crystal & symmetry & system & theory & remark & result \\
\hline
Cs2SrAu2Bi2 & I41/amd & (101) surface & r2SCAN+rVV10 & - & workfunction 2.40 eV \\
trigonal TeSe2 & P-3m1 & - & HSE06 with spin-orbit coupling & - & k-space distance between the Weyl points nearest EF (HSE06) 0.00 Å⁻¹; base-10 logarithm of the electron carrier concentration per cubic centimeter at 300 K, calculated with the HSE06 hybrid functional 17.0 \\
Sr2CoSe4 & P4/nmm & - & DFT (r2SCAN) & - & V/N 29.9 Å³ per atom \\
monoclinic MgV4O5 & C2/m & - & r2SCAN+U & not an altermagnet & current spin polarization along the optimal direction 0.00 %; largest altermagnetic splitting between spin-up and spin-down bands 0.00 eV; mean altermagnetic spin-splitting energy ⟨ΔE⟩ 0.000 eV \\
YGe2N3 & Cmce & - & DFT (r2SCAN) & - & magnetic moment per atom 0.00 μB/atom \\
LiAlH4 & P21/c & - & DFT (r2SCAN) & - & shear elastic modulus 36 GPa; Young's modulus (Y) 85 GPa \\
Ag2IrGa & P2/m & no spin & DFT (r2SCAN) & - & calculated bandgap 0.00 eV \\
tetragonal TiSn2As4 & I-4 & - & r2SCAN+rVV10 & - & formation energy per atom -0.09 eV per atom \\
tetragonal Cu3Be2O5 & P42/mmc & - & hybrid DFT (HSE06) & - & magnetic moment per atom 0.00 μB/atom \\
tetragonal MgHfPt2Sb2 & P-4m2 & - & r2SCAN+rVV10 & - & K0 126 GPa \\
tetragonal calcium chloride & P42/mnm & - & derived from diffusion Monte Carlo on cohesion (with LDA's fixed nodes) and from the RPA on formation and cohesion (on r2SCAN's orbitals) & - & RPA underestimate of E_coh 0.30 eV per atom \\
(010) monoclinic manganese monosilicide surface & P21/c & - & DFT (r2SCAN) & - & workfunction 4.35 eV \\
rhombohedral HfFe3 & R-3m & - & DFT (r2SCAN) & - & anisotropy field μ0H_A (self-consistent r2SCAN) -1.4 T; magnetic hardness parameter κ (self-consistent r2SCAN) 0.00; self-consistent r2SCAN energy-product limit 0 kJ/m³; r2SCAN saturation magnetization μ_0M_s 1.27 T \\
rhombohedral Cs7(CN)Br6 & R3 & - & DFT (r2SCAN) & - & V/N 37.6 Å³ per atom \\
PbInTiS4 & Pnma & - & DFT (r2SCAN) & the magnetic order is undecided & magnetic moment per atom 0.14 μB/atom \\
tetragonal Hf2Ti2Pd & I4/mmm & without spin polarization & DFT (r2SCAN) & - & D_calc 10.09 g/cm^3; cohesive energy 5.47 eV per atom; density of states at the Fermi energy 1.333 per eV per atom \\
(021) monoclinic LiV7As8 surface & C2/m & - & DFT (r2SCAN) & - & surface energy σ 1.27 J/m² \\
(001) orthorhombic ScMgPS surface & Pnma & - & r2SCAN+rVV10 & - & surface energy σ 1.00 J/m² \\
tetragonal Fe2BiO & I41/amd & - & PBEsol+DMFT at 600 K with a fixed double counting & - & relative DMFT spectral weight of the magnetic ions at the poorer gap edge (taken as 0 for no gap or a gap set by a wide band) 0.00 %; average long-lived magnetic moment of the Fe atoms from DMFT 2.71 Bohr magnetons \\
triclinic LuV2O6 & P-1 & - & r2SCAN+U & - & shear elastic modulus 68 GPa; Young's modulus (Y) 168 GPa \\
cubic Zr3WN6 & Ia-3 & - & r2SCANh & - & magnetic moment per atom 0.00 μB/atom \\
rhombohedral Zr2Nb4Fe7 & R-3m & double counting: fixed, bands: pbesol, kelvin: 600 & PBEsol+DMFT at 600 K with a fixed double counting & - & relative DMFT spectral weight of the magnetic ions at the poorer gap edge (taken as 0 for no gap or a gap set by a wide band) 0.00 % \\
orthorhombic BaYCuTe3 & Cmcm & - & r2SCAN+rVV10 & - & magnetic moment per atom 0.00 μB/atom \\
orthorhombic InSn3Sb & Imma & - & r2SCAN+rVV10 & - & K0 54 GPa \\
rhombohedral BiInSe2 & R-3m & - & r2SCAN+rVV10 & - & formation energy per atom -0.43 eV per atom \\
monoclinic FeCo3BeB & C2 & - & DFT (r2SCAN) & - & V/N 9.1 Å³ per atom \\
Ti4Cr2AlC5 & P63/mmc & - & DFT (PBEsol) & - & formation energy per atom -0.67 eV per atom \\
orthorhombic Na3CrO4 & Pnma & - & r2SCAN+U & - & K0 47 GPa \\
Ti4MnAl3 & P4/mmm & (201) surface & DFT (PBEsol) & - & workfunction 4.54 eV \\
monoclinic ZnHf2O5 & Cc & - & DFT (r2SCAN) & - & K0 153 GPa \\
CoPd5Ge3 & Pmm2 & - & DFT (r2SCAN) & - & D_calc 10.15 g/cm^3; signed distance to the hull of all other phases (positive above) 42 meV/atom; cohesive energy 4.50 eV per atom; density of states at the Fermi energy 0.21 per eV per atom \\
VCoAs & Pnma & double counting: fixed, bands: r2scan, kelvin: 600 & r2SCAN+DMFT at 600 K with a fixed double counting, paramagnetic & - & DMFT-calculated electronic gap of the paramagnet 0.0 eV; maximum single-axis long-lived local moment of the paramagnetic phase from DMFT 0.70 Bohr magnetons; largest unscreened (instantaneous) local moment along one axis within DMFT 2.03 Bohr magnetons \\